PBEsol ΔSCF on HSE06 geometries predicts that a Si atom (bonded to 3 O at 1.62 to 1.64 Å and 1 Si at 2.43 Å; 1.3 Å from the defect's centre; 2.9 Å into the amorphous SiO2 from the interface) at an O vacancy (charge 0; 3.9 Å into the amorphous SiO2 from the interface) in a stack of SiO2 on Si(001) (model 2) (remark: atoms' shifts narrowly missed their lab check; one small model of the interface; the frozen core made Si's shifts 12% too large in test molecules) has a change in the same atom's Si 2p binding energy on introducing the defect of -0.45 eV, a Si 2p ΔBE, initial-state part (with defect minus without, same atom) of -0.01 eV and a core-hole screening contribution to the Si 2p shift with respect to the same atom in the absence of the defect of -0.44 eV.